DFT results

Crystal; Symmetry; Case; Method; Remark; Result
CsSiO6I; P312; -; PBE0+SOC; -; "elastic constant C33 72.88 GPa; elastic constant C44 12.70 GPa; Poisson's ratio (Hill average) 0.290; longitudinal speed of sound in a polycrystal 4.992 km/s; transverse speed of sound in a polycrystal 2.715 km/s; elastic Debye temperature 358.9 K"
MgZrN2; I41/amd; (001) biaxial strain, ε = -2%; HSE06; -; theoretical band gap 1.69 eV
Y2OsAgC; P4/mmm; -; r2SCAN; without LO-TO splitting; top optical phonon 791 cm⁻¹
BaIn2AgZn; I4mm; lattice fixed to that of BaMg2AgZn; r2SCAN; -; lowest optical phonon at the zone centre (negative if imaginary) 71.73 cm⁻¹